Computed values

## Ca<sub>4</sub>Bi<sub>2</sub>O (I4/mmm, No. 139), point defect Si<sub>Bi</sub>
a hydrogen-like model (on r2SCAN+rVV10's band mass) results
remark: a hydrogen-like estimate
defect's acceptor level, above the valence-band top: 0.01 eV
defect's deepest level, from the nearer band edge: 0.01 eV

## Si<sub>64</sub>C (Cmm2, No. 35), no spin
r2SCAN meta-GGA results
energy of formation: 0.06 eV/atom

## In<sub>8</sub>BiAs<sub>7</sub> (F-43m, No. 216)
DFT (PBEsol) results
shear modulus: 24 GPa
Young's modulus: 63 GPa

## YAgSnSb (113) surface (P4/nmm, No. 129)
r2SCAN meta-GGA results
surface energy: 0.85 J/m2

## Pb<sub>6</sub>O(BO<sub>3</sub>)<sub>3</sub>Br (100) surface (Pbcm, No. 57)
learned potential, on a structure that it relaxed and DFT didn't results
adsorption energy of O by a learned potential, on a structure that it relaxed and DFT didn't: 3.20 eV
adsorption energy of CO by a learned potential, on a structure that it relaxed and DFT didn't: -0.26 eV
adsorption energy of O less that of CO by a learned potential, on a structure that it relaxed and DFT didn't: 3.46 eV

## ordered GaSb<sub>0.5</sub>P<sub>0.5</sub> (P-4m2, No. 115)
HSE06 hybrid DFT results
net moment: 0.00 μB/atom

## AgIn3Sb2Te2 (P-4m2), interstitial Ni
r2SCAN+rVV10, against HSE06's band edges results
defect's donor level, below the conduction-band bottom: 0.05 eV
defect's deepest level, from the nearer band edge: 0.05 eV

## A15 Cr (211) surface, no spin
r2SCAN meta-GGA results
work function: 4.41 eV
experiment: Cr (Im-3m): work function 4.6 eV (clean surface)

## Ho<sub>3</sub>AlC<sub>3</sub> (210) surface (Pmma, No. 51)
r2SCAN+D4 results
surface energy: 1.25 J/m2

## MgIr2Al (Fm-3m)
r2SCAN meta-GGA results
bulk modulus: 209 GPa

## RuB<sub>4</sub> (Pmmn, No. 59)
r2SCAN+rVV10 results
volume: 8.0 Å³/atom

## Cu<sub>12</sub>IrO<sub>4</sub>(PO<sub>4</sub>)<sub>3</sub> (P1, No. 1)
HSE06 hybrid DFT results
remark: without spin-orbit coupling
computed band gap: 0.06 eV

## HfZr<sub>2</sub>N (C222<sub>1</sub>, No. 20)
r2SCAN+rVV10 results
shear modulus: 74 GPa
Young's modulus: 190 GPa

## ordered Hg<sub>0.25</sub>Zn<sub>0.75</sub>Te (010) surface (Pmn2<sub>1</sub>, No. 31)
r2SCAN+rVV10 results
surface energy: 0.33 J/m2

## La<sub>2</sub>O (P-3m1, No. 164)
r2SCAN meta-GGA results
computed band gap: 0.00 eV

## Hf<sub>2</sub>GaN (P6<sub>3</sub>/mmc, No. 194), neutral point defect V<sub>N</sub>
r2SCAN meta-GGA results
change of the net moment by a vacancy: 0.00 μB

## anti-Th3P4-type La<sub>4</sub>Sb<sub>3</sub> (310) surface
r2SCAN meta-GGA results
surface energy: 0.86 J/m2

## Sc7Al8TiF48 (R-3)
r2SCAN meta-GGA results
energy of formation: -4.03 eV/atom

## Li<sub>3</sub>TaO<sub>4</sub> (001) surface (P2/c, No. 13)
r2SCAN meta-GGA results
surface energy: 0.97 J/m2

## Th3Pd4 (R-3)
r2SCAN+rVV10 results
shear modulus: 20 GPa
Young's modulus: 56 GPa

## Ag<sub>3</sub>(CO<sub>3</sub>)<sub>2</sub> (110) surface (P-1, No. 2)
r2SCAN meta-GGA results
surface energy: 0.13 J/m2

## Fe<sub>9</sub>Co<sub>7</sub> (Pm-3m, No. 221), point defect H<sub>i</sub>
r2SCAN meta-GGA results
binding energy of one added H atom: -0.64 eV
volume that one added H atom takes up: 4.1 Å³

## CaGeO<sub>3</sub> perovskite (Pnma, No. 62), point defect S<sub>i</sub>
r2SCAN, against HSE06's band edges results
defect's donor level, below the conduction-band bottom: 1.48 eV
defect's deepest level, from the nearer band edge: 1.90 eV

## SrAu<sub>2</sub>Ga (Pnma, No. 62)
r2SCAN meta-GGA results
volume: 22.1 Å³/atom

## Zn<sub>2</sub>Ga<sub>2</sub>O<sub>5</sub> (P6<sub>3</sub>/mmc, No. 194)
r2SCAN meta-GGA results
mean surface energy of the equilibrium shape: 1.14 J/m²
share of the equilibrium shape on its main form of face: 47 %
flatness of the equilibrium shape: 1
elongation of the equilibrium shape: 1.74
sphericity of the equilibrium shape: 0.865
formation energy of a 5 nm particle: -1.733 eV per atom

## Zr<sub>5</sub>Sn<sub>3</sub>Se (0001) surface (P6<sub>3</sub>/mcm, No. 193)
r2SCAN meta-GGA results
work function: 3.49 eV

## PtIrO<sub>4</sub> (010) surface (Cmmm, No. 65)
r2SCAN meta-GGA results
work function: 6.68 eV

## DyHf<sub>4</sub>Ru<sub>5</sub> (R-3m, No. 166)
r2SCAN meta-GGA results
remark: 27% if the elements aren't told apart
share of the equilibrium shape on its main form of face: 16 %

## Y<sub>8</sub>Sc<sub>18</sub>VN<sub>27</sub> (C2/m, No. 12)
r2SCANh results
density: 4.91 g/cm³
energy above competing phases: 63 meV/atom

## KC<sub>3</sub>O<sub>4</sub>N<sub>3</sub> (C2/c, No. 15)
r2SCAN+rVV10 results
volume: 13.5 Å³/atom

## CuSn<sub>15</sub>Te<sub>16</sub> (24-61) surface (R3m, No. 160)
r2SCAN+rVV10 results
surface energy: 0.40 J/m2

## FeRhAs4 (P2/m)
r2SCAN meta-GGA results
net moment: 0.00 μB/atom